DFT results

Q: What does r2SCAN meta-GGA give for Nb3Cr8Al (space group P3m1)?
A: The Nb-4d N(EF) per eV per Nb atom is 0.34, the Cr-3d N(EF) per eV per Cr atom is 0.63 and the Al-3p N(EF) per eV per Al atom is 0.070.